DFT results

We ran PBE+D3(BJ) on a sheet of VMn3O8 in R-3m (2 layers) and found that its work function is 6.61 eV.
We ran DFT (PBEsol) on FeB-type hafnium monosilicide(001) surface (10.4 Å thick film) and found that its surface formation energy is 2.58 J/m².
When PbSi2Ge3(010) surface in Imm2, #44 (6.1 Å thick film) is calculated with AM05 (remark: doubtful: it includes the strain energy of another functional's geometry), the surface formation energy is 0.89 J/m².
We ran LAK on a N-on-C substitution (site 4 of 4) in NbSi3C4 in P3m1, #156 (25% N doping) and found that its DOS near EF (about ±0.4 eV) is 0.197 states/eV per atom.
When Ca4Se3SO12 in Pm, #6 is calculated with DFT (PBE), the me* is 1.54 mₑ.
When Fe3Co3NiPd2(10-10) surface in P31m, #157 (7.7 Å thick film) is calculated with DFT (PBEsol) (remark: doubtful), the surface formation energy is 2.23 J/m².
When a Bi-on-Se substitution in ordered ZnSe0.5Te0.5 in R3m, #160 (25% Bi doping) is calculated with revPBE (remark: doubtful), the total spin moment per cell is 0.003 μB and the maximum atom-resolved spin moment is 0.001 μB.
When a neutral Nb vacancy (3-fold site) in Ti2NbAlC2 in P3m1 (48-atom cell, from the pure elements) is calculated with r2SCAN meta-GGA (remark: doubtful: it includes the strain energy of another functional's geometry), the E_f is 4.99 eV.
We ran DFT (PBE) on VRe2TaO8 in Cmmm and found that its a is 6.805 angstrom, its length of lattice vector b is 6.886 angstrom and its unit cell dimension c is 5.670 angstrom.
We ran DFT (PBEsol) on CdAl2SnSb4(010) surface in Cm, #8 (9.0 Å thick film) and found that its average nearest-neighbor distance ⟨dNN⟩ is 2.696 angstrom, its distance between the top and bottom atomic planes of the slab is 7.819 angstrom and its smallest interatomic separation is 2.638 angstrom.
When a Ba-on-Cs substitution in CsRbNaScF6 in F-43m, #216 (1-in-4 replacement) is calculated with DFT-LDA (remark: doubtful: the k-mesh, or the interpolation on it, may be too coarse), the total spin moment per cell is 0.926 μB and the maximum atom-resolved spin moment is 0.189 μB.
When Ga3FeO6 in R3, #146 is calculated with SCAN, the net magnetic moment μ is 0.50 μ_B/atom.